| Formula | Space group | System | Theory | Surface energy σ [J/m2] |
|---|---|---|---|---|
| MnGa4 | Im-3m | (411) surface | r2SCAN meta-GGA | 1.2 |
| AlNi3Si2 | P6/mmm | (21-32) surface plane, spin-restricted | r2SCAN meta-GGA | 2.1 |
| CdNa4O3 | Imm2 | (010) surface plane | r2SCAN+rVV10 | 0.7 |
| As12Si17 | F-43m | (210) surface plane | r2SCAN meta-GGA | 0.7 |
| RhVTe2 | P21/m | (110) surface | r2SCAN+rVV10 | 1.1 |
| Ag4BaBi4Sr3 | P-3m1 | (10-14) surface plane | r2SCAN+rVV10 | 0.7 |
| Ag2AsCuS4 | I-42m | (101) surface plane | r2SCAN+rVV10 | 0.5 |
| LiMnF3 | R3c | (11-20) surface | r2SCAN+U | 0.7 |